Crystal	Space group	Method	Result
Sn₂Rb₂O₃	I2₁3	G0W0 with the Wannier-Mott model (from r2SCAN)	lowest zero-momentum exciton energy EX (G0W0/BSE) 2.72 eV
BIBO (BIBO)	-	G0W0 with the Bethe-Salpeter equation (from r2SCAN)	lowest zero-momentum exciton energy EX (G0W0/BSE) 5.92 eV; calculated Eb of the optical-gap exciton 1.08 eV
SrBi2O6	P-31m	G0W0 with the Bethe-Salpeter equation (from r2SCAN)	lowest zero-momentum exciton energy EX (G0W0/BSE) 2.85 eV; calculated Eb of the optical-gap exciton 0.48 eV
Cu2SnBr6	P-1	G0W0 with the Wannier-Mott model (from r2SCAN)	lowest zero-momentum exciton energy EX (G0W0/BSE) 0.40 eV